Within SOGGA, K2HgSiTe4 (space group P4/nbm) (P-42m order with 100% unlike pairs) is found to have a volume per atom of 31.4 A^3/atom.
Within PBEsol, tetragonal SnZn3Cu12 (space group No. 123) (pressurized to 8 GPa) is found to have a volume per atom of 11.7 A^3/atom.
Within SevenNet-0 (machine-learned potential), tetragonal AgPt2Fe (space group No. 123) is found to have a volume per atom of 15.1 A^3/atom.
monoclinic PbMg2O4 (space group No. 12) was studied in TPSS, where its volume per atom equals 12.4 A^3/atom.
Within r²SCAN+rVV10, hexagonal Os2B3 (space group No. 194) is found to have a volume per atom of 9.5 A^3/atom.
tetragonal PbZr2 (space group No. 140) was studied in OFR2, where its volume per atom equals 23.3 A^3/atom.
Within PET-OMat-S (machine-learned potential), trigonal Cd3Mg3SSe5 (space group No. 156) is found to have a volume per atom of 27.7 A^3/atom.
Within LDA, trigonal Ge2SnS3 (space group No. 164) is found to have a volume per atom of 19.9 A^3/atom.
Within r²SCAN+D3(BJ), hexagonal Al3Pd2Y (space group No. 191) is found to have a volume per atom of 17.2 A^3/atom.
Within PET-MAD-S 1.6 (machine-learned potential), trigonal NiCo2NbSi5 (space group No. 156) (under uniaxial strain of +0.5% in the [1-100] direction) is found to have a volume per atom of 13.5 A^3/atom.
Within PBEsol, monoclinic neptunium disilicide (space group No. 15) (under uniaxial strain of +2.4% in the [010] direction) is found to have a volume per atom of 17.9 A^3/atom.
Within PBEsol, K5AgO2Te (space group P4/mmm) is found to have a volume per atom of 29.3 A^3/atom.
Within r2SCAN, monoclinic Al6Ag3Ni2Co (space group No. 6) is found to have a volume per atom of 13.8 A^3/atom.
Within r2SCAN, Al2B4As3PSb2 (space group Cm) (-3% uniaxial strain along [010]) is found to have a volume per atom of 17.5 A^3/atom.
Within LDA, LaMnGe (space group P4/nmm) (-2% uniaxial strain along [001]) is found to have a volume per atom of 19.5 A^3/atom.
tetragonal Sr2Cs2PAs (space group No. 99) was studied in rMS-RPBEl, where its volume per atom equals 42.7 A^3/atom.